crystal & symmetry & case & theory & remark & theoretical energy gap [eV] \\
\hline
La3ZnIn2 & P4/mmm & +2.25% biaxial strain in the (001) plane & r2SCAN & - & 0.00 \\
hexagonal As1 Cu1 Mg1 & #186 & - & HSEsol & doubtful & 0.45 \\